We ran r2SCAN molecular dynamics on one impact of a neutral 25 eV He atom on bare W(100) (incident along the normal, on a line that passes 0.70 Å from W at the top and 1.64 Å from W 1.5 Å below the top, slab at 0 K) (remark: one trajectory, not a mean) and found that its d_max(He) below the top atom of the target (negative above it) is -0.46 Å, its r_min(projectile–W) over the trajectory is 1.09 Å and its maximum recoil energy of any W target atom is 0.85 eV.